Simulation summary

Calculations on cubic SnF3(100) deposited on tetragonal GeO2(100), lattice match 2 with r2SCAN+rVV10 yield a separation work of 0.581 J m-2, a d_min (film–substrate) of 1.98 Å and a dipole-induced potential shift at the interface of -0.223 eV. Calculations on tetragonal AcOBr(001) covered by cubic BaSnO3(100) with r2SCAN+rVV10 with HSE06 band edges yield a VBO (BaSnO3 relative to AcOBr) of 1.55 eV and a CBO (BaSnO3 relative to AcOBr) of -1.05 eV. With r2SCAN+rVV10 with HSE06 band edges, we obtain for CuPd(110)/rhombohedral perovskite-type LaAlO3(11−20) an n-type Schottky barrier of 1.93 eV. With r2SCAN with HSE06 band edges, we obtain for Ru2Si on Cd2SeTe(110) (remark: this method failed a lab check: a barrier's change between two contacts on one III–V crystal; this method failed a lab check: a barrier's change between two nitrides or other such compounds on Si or Ge) an n-type Schottky barrier of -0.0578 eV and a p-type Schottky barrier of 1.15 eV. With r2SCAN+rVV10 with HSE06 band edges, we obtain for P-3m1 SrMg2As2(0001) on P-3m1 Tm2O2S(0001) (remark: 4f levels left out) a VBO (SrMg2As2 relative to Tm2O2S) of 2.35 eV and a CBO (SrMg2As2 relative to Tm2O2S) of 0.0774 eV. With r2SCAN+rVV10, we obtain for P-3m1 PtS2(0001) on P-31m SrSb2O6(11-20) a separation work of 0.350 J m-2, a d_min (film–substrate) of 2.84 Å and a dipole-induced potential shift at the interface of -0.192 eV. With r2SCAN+rVV10, we obtain for hexagonal Nb4AlC3(0001) deposited on hexagonal MoS2(0001) (remark: this method failed a lab check: work of separation) a separation work of 1.98 J m-2. Calculations on monoclinic cobalt monogermanide (space group C2/m, No. 12) with r2SCAN meta-GGA yield a compression modulus of 169 GPa.